DFT results

[DFT-PBEsol] O diffusion along the Σ11 (332)[1-10] symmetric tilt grain boundary in bcc Mo (remark: the same calculation in r2SCAN missed its lab check; the path in the bulk is nearly flat, and its top is unsure): activation energy in the easiest direction minus the bulk value = 1.22 eV, segregation-corrected activation energy difference, Qgb + E_seg − Q_bulk (easiest direction) = -1.34 eV
[DFT-r2SCAN] boundary diffusion of Re in fcc Ir along the Σ11 (113)[1-10] symmetric tilt boundary (remark: this method missed its lab check; not relaxed in its magnetic state): activation energy in the easiest direction minus the bulk value = -1.91 eV, segregation-corrected activation energy difference, Qgb + E_seg − Q_bulk (easiest direction) = -1.96 eV
[RPBE+D4] O diffusion along the metastable form of the coincidence interface of Mo(110) with two sheets of graphene, matched at 16:22 surface cells, rotated by 6.2°, graphene strained by -0.1% and -2.6% (remark: the same calculation in r2SCAN missed its lab check; an idealized interface; its electronic state is unsure; its dispersion energy is unsure; some host atoms leave their sites in the lowest form; the path in the bulk is nearly flat, and its top is unsure; the clean interface may be only metastable): activation energy in the easiest direction minus the bulk value = 1.52 eV, segregation-corrected activation energy difference, Qgb + E_seg − Q_bulk (easiest direction) = -2.40 eV
[DFT-PBEsol] Mn diffusion along the Cu(111)/β-Si3N4(0001) coincidence interface, near-coincidence 9:1 cell, rotated through 0°, Si3N4 layer under -0.3% and -0.3% in-plane strain (remark: the same calculation in r2SCAN missed its lab check; an idealized interface): activation energy in the easiest direction minus the bulk value = -0.06 eV